Simulation summary

Calculations on AsRbSn (No. 160) with MACE-MPA-0 (machine-learned potential) yield a bulk modulus of 24 GPa.
Calculations on HfPt4Ta (No. 47) with DFT (r2SCAN) yield a bulk modulus of 239 GPa.
Calculations on CuTi3 (No. 223) with DFT (r2SCAN) yield a bulk modulus of 130 GPa.
With DFT (PBEsol), we obtain for Cu2GeHgSe2Te2 (No. 42) a bulk modulus of 59 GPa.
Calculations on Zr3Ga (Pmmn) with DFT (PBEsol) yield a bulk modulus of 106 GPa.
Calculations on Sc2Mn3RuSi4 (C222) with MACE-MPA-0 (machine-learned potential) yield a bulk modulus of 120 GPa.
With MACE-MPA-0 (machine-learned potential), we obtain for CNTi2V2 (No. 44) a bulk modulus of 196 GPa.
Calculations on Au2HgSSe3Si (No. 8) with PET-MAD-S 1.6 (machine-learned potential) yield a bulk modulus of 23 GPa.
With DFT (PBEsol), we obtain for BaAg2 (P6/mmm) a bulk modulus of 39 GPa.
With PET-MAD-S 1.6 (machine-learned potential), we obtain for Al3Ge2LiY3 (No. 189) a bulk modulus of 69 GPa.
Calculations on RhNi4Al5 (P4/mmm) with PET-OMat-S (machine-learned potential) yield a bulk modulus of 164 GPa.
With DFT-LDA, we obtain for MgPt2Y (No. 225) a bulk modulus of 131 GPa.